First-principles data

DFT-PBEsol predicts that AlIn3 (I4/mmm) (remark: doubtful: the cell and its end members may not have kept one structure) has an enthalpy of mixing ΔH_mix with respect to pure I4/mmm indium and I4/mmm aluminum of 107.8 meV atom⁻¹.